Simulation summary

crystal & symmetry & functional & remark & energy relative to the composition-weighted average of La$_3$InN and Y$_3$InN in their Pm$\bar{3}$m forms [meV atom⁻¹] \\
\hline
La$_2$YInN & P4/mmm & DFT-LDA & doubtful: the cell and its end members may not have kept one structure & 36.85 \\